Simulation summary

CsAuZn2 (R-3m) was studied in LDA, where its magnetic moment equals 0.00 μB/atom.

Within HSE06, LiAgTe (F4̄3m, #216) is found to have a magnetic moment of 0.00 μB/atom.